Computed values

[PBEsol on r²SCAN geometries] Ti3SiC2 (P6_3/mmc), Ir diffusing by the vacancy mechanism, substituting for Si, as a complex with a vacant Si site (remark: the same calculation in r2SCAN missed its lab check; diffusion in real samples may be far faster): activation energy of diffusion with equilibrium vacancies (against bulk Si) = 3.14 eV
[rev-vdW-DF2] formation of a CH3C(CH2)(CH3)N ligand from surface-bound Mo((CH3)3CN)2(N(CH3)2)2 with loss of H*, giving Mo(CH3C(CH2)(CH3)N)((CH3)3CN)(N(CH3)2)2* on Mo(321) with a 5.4 Si/nm² precoverage, slab area 1.67 × 10⁻¹⁴ cm² per cell (remark: this method missed its lab check on clean surfaces' barriers): activation barrier from the adsorbed reactant = 0.69 eV, energy of the transition state relative to the gas-phase reactant = -2.21 eV